Q: What does r²SCAN+D4 give for Bi2Ge4Se7 [P-3, #147]?
A: The magnetic moment is 0.00 μ_B/atom.

Q: What does r2SCAN meta-GGA give for TiN3 [P4/nmm]?
A: The magnetic moment is 0.00 μ_B/atom.

Task: estimate the r²SCAN+rVV10 result for CaCo2O4 [Pnma, #62].
Answer: magnetic moment 0.00 μ_B/atom

Task: estimate the optB86b-vdW result for ScBe2C2 [P-3m1, #164].
Answer: magnetic moment 0.00 μ_B/atom

Task: estimate the rev-vdW-DF2 result for double perovskite Cs2InSbCl6.
Answer: magnetic moment 0.00 μ_B/atom

Task: estimate the HSEsol result for chalcopyrite copper thiogallate.
Answer: magnetic moment 0.00 μ_B/atom

Task: estimate the r2SCAN meta-GGA result for Dy2Sn2O7 (dysprosium stannate) [Fd-3m, #227] (remark: 4f moments left out).
Answer: magnetic moment 0.00 μ_B/atom

Q: What does r2SCAN meta-GGA give for CoIrSb5As [C2/m, #12]?
A: The magnetic moment is 0.00 μ_B/atom.

Task: estimate the r2SCAN meta-GGA result for Na6MgCl8 Suzuki phase.
Answer: magnetic moment 0.00 μ_B/atom

Task: estimate the HSE06+D3 result for zinc-blende gallium monoarsenide.
Answer: magnetic moment 0.00 μ_B/atom

Task: estimate the HSE06+D3 result for GeSe2 (germanium(IV) selenide) [I41/a, #88].
Answer: magnetic moment 0.00 μ_B/atom

Q: What does HSE06 hybrid DFT give for chalcopyrite cadmium silicon diarsenide [I-42d, #122]?
A: The magnetic moment is 0.00 μ_B/atom.

Task: estimate the r²SCAN+rVV10 result for Nb5O8F7 [C2/m, #12] (remark: the magnetic order is undecided).
Answer: magnetic moment 0.00 μ_B/atom

Q: What does r2SCAN meta-GGA give for CoCrO3 [R-3, #148]?
A: The magnetic moment is 0.00 μ_B/atom.

Q: What does r2SCAN meta-GGA give for Zn(OH)2·H2O [P1, #1]?
A: The magnetic moment is 0.00 μ_B/atom.

Task: estimate the r2SCAN meta-GGA result for Pd6Ga2S9 [F222, #22].
Answer: magnetic moment 0.00 μ_B/atom